HSE06 on r2SCAN geometries gives a Zn atom (bonded to 5 O; 3.92 Å from the defect) at an O vacancy holding one H (charge +1; as H on metal; the missing O was bonded to 1 Ga and 2 Zn; nearest metals Ga at 1.7 Å, Zn at 2.0 Å, Zn at 2.1 Å, Ga at 3.0 Å and Zn at 3.4 Å) in amorphous Ga-Zn-O with Ga:Zn = 1:2 (remark: such values missed their lab check; a learned potential made the glass) a ⁶⁷Zn C_Q of 26.5 MHz.